DFT results

HSE06 ΔSCF on r2SCAN+rVV10 geometries predicts that a surface Hf atom (bonded to 4 O and 2 F, and to O of the adsorbate; 3.3 Å below the adsorbate-free surface's top heavy atom) beside intact adsorbed H2O2 on F-terminated amorphous HfO2 (6.7 F nm⁻²) (coverage 0.84 per nm²) (remark: its lab check passed, but had no case like this; one small patch, and a learned potential made the glass; the surface is metastable, as it has a lower form; a bond of the surface opens; less sure for a transition metal in a compound) has a Hf 4f7/2 CLS relative to the substrate component of 0.86 eV.